First-principles data

TiVNb2O8 (Immm) | hybrid DFT (HSE06) (remark: doubtful: the cell and its end members may not have kept one structure) | ΔE_mix vs. Cmm2 VNbO4 and Cmm2 TiNbO4 -27.29 meV/atom